First-principles data

Task: estimate the r2SCAN+U result for a (010)-oriented surface of Ni<sub>2</sub>V<sub>2</sub>O<sub>7</sub> in P2<sub>1</sub>/c.
Answer: adsorption energy of atomic hydrogen on a surface anion -0.41 eV